Computed values

compound	functional	remark	log10 of the forward rate constant in s⁻¹ (200 °C, per site at unit coverages)	log10 of the forward rate constant in s⁻¹ (300 °C, per site at unit coverages)	log10 of the forward rate constant in s⁻¹ (400 °C, per site at unit coverages)
reaction step from Al(CH3)3F* and RuF4* to Al(CH3)2F* and Ru(CH3)F4* on the Ru(0001) facet	harmonic transition-state theory on RPBE//rev-vdW-DF2	a bond is so stretched that an adsorbate may be little more than its pieces; a pose with a barely broken bond is lower; the path may not begin at the reactant's pose; only an estimate, as no saddle converged; a reactant or product has no intact minimum; further bonds break past the saddle	-2.8	-0.2	1.7